{"compound": "tetragonal ordered Sn0.5Ge0.5O2", "space_group": "P-42_1m", "system": "(100) surface, 9.2 Å film", "method": "r2SCAN", "remark": "doubtful: it includes the strain energy of another functional's geometry", "specific surface energy [J/m^2]": 1.31}
{"compound": "hexagonal CrSi2", "system": "(0001) surface, 8.5 Å film", "method": "MACE-MPA-0 (machine-learned potential)", "specific surface energy [J/m^2]": 1.64}
{"compound": "ZrNiSi2", "space_group": "Pmn21", "system": "(100) surface, 7.7 Å film", "method": "PET-OMAD-S (machine-learned potential)", "specific surface energy [J/m^2]": 1.61}
{"compound": "osbornite (TiN)", "system": "(001) surface, 12.7 Å film", "method": "SCAN", "remark": "doubtful: it includes the strain energy of another functional's geometry", "specific surface energy [J/m^2]": 1.47}
{"compound": "tetragonal Al2PtRh", "space_group": "P4/mmm", "system": "(110) surface, 11.0 Å film", "method": "PBE", "specific surface energy [J/m^2]": 1.17}
{"compound": "hcp Ru", "space_group": "P6_3/mmc", "system": "(10-10) surface, 9.3 Å film", "method": "r2SCAN", "specific surface energy [J/m^2]": 3.24}
{"compound": "cubic Ni3Cu", "space_group": "Pm-3m", "system": "(111) surface, 10.1 Å film", "method": "r2SCAN", "remark": "doubtful: it includes the strain energy of another functional's geometry", "specific surface energy [J/m^2]": 2.00}
{"compound": "tetragonal ordered Ge0.5Si0.5O2", "space_group": "P-42_1m", "system": "(100) surface, 8.6 Å film", "method": "PBE", "remark": "doubtful: it includes the strain energy of another functional's geometry", "specific surface energy [J/m^2]": 0.89}
{"compound": "zircon-type ScAsO4", "space_group": "I41/amd", "system": "(110) surface, 7.2 Å film", "method": "LDA", "remark": "doubtful: it includes the strain energy of another functional's geometry", "specific surface energy [J/m^2]": 1.13}
{"compound": "zinc-blende CdO", "system": "(110) surface, 10.9 Å film", "method": "optB88-vdW", "specific surface energy [J/m^2]": 0.94, "lab value": "CdO (Fm-3m): mean surface energy = 0.5 J/m² (rough surface enthalpy from heat of dissolution of powder, heat of solution calorimetry)"}
{"compound": "ZrCrCN", "space_group": "P3m1", "system": "(11-20) surface, 9.1 Å film", "method": "LDA", "remark": "doubtful: it includes the strain energy of another functional's geometry", "specific surface energy [J/m^2]": 1.34}
{"compound": "rutile-type SiO2", "system": "(100) surface, 19.0 Å film", "method": "non-SCC DFTB (tight binding)", "specific surface energy [J/m^2]": 0.88, "lab value": "SiO2 (phase not stated): mean surface energy = 0.287 J/m²"}